Computed values

scission of surface-bound NH2NH into surface-bound NH2 and NH on Ru(10-15); harmonic transition-state theory on RPBE//rev-vdW-DF2; log10 of the forward rate constant in s⁻¹ (200 °C) 8.2; log10 of the forward rate constant in s⁻¹ (300 °C) 9.1; log10 of the forward rate constant in s⁻¹ (400 °C) 9.8; log10 of the backward rate constant in s⁻¹ (300 °C, per site at unit coverages) -9.6
Mo(acac)2* → Mo(acac)* + acac* on Mo(110), acac: acetylacetonate; harmonic transition-state theory on optB88-vdW//rev-vdW-DF2 (remark: the same calculation in rev-vdW-DF2 missed its lab check on barriers; only an estimate, as no saddle converged); log10 of the forward rate constant in s⁻¹ (200 °C) -5.3; log10 of the forward rate constant in s⁻¹ (300 °C) -2.0; log10 of the forward rate constant in s⁻¹ (400 °C) 0.3; log10 of the backward rate constant in s⁻¹ (300 °C, per site at unit coverages) -0.8